First-principles data

We ran PBEsol on Co3Pd2Ge2Si3 (space group #65) and found that its formation energy per atom is -0.29 eV atom⁻¹. We ran PBE+U on V7MnO12 (space group #148) and found that its formation energy per atom is -2.31 eV atom⁻¹. When a 2D sheet of BiSbBr6 is calculated with r2SCAN (remark: doubtful: it includes the strain energy of another functional's geometry), the formation energy per atom is -0.88 eV atom⁻¹. When TiV2NbO8 (space group #35) is calculated with PBEsol (remark: doubtful: it includes the strain energy of another functional's geometry), the formation energy per atom is -2.64 eV atom⁻¹. We ran PET-OMAD-S (machine-learned potential) on Zr2PtS2Se4 (space group #156) (remark: doubtful: it includes the strain energy of another functional's geometry) and found that its formation energy per atom is -1.07 eV atom⁻¹. When NbAlC2 (space group #123) is calculated with PBEsol, the formation energy per atom is -0.08 eV atom⁻¹. When Mn4SeTe3 (space group #99) is calculated with LDA, the formation energy per atom is -0.16 eV atom⁻¹. When TaSbSe5 (space group #63) is calculated with SevenNet-l3i5 (machine-learned potential), the formation energy per atom is -0.04 eV atom⁻¹.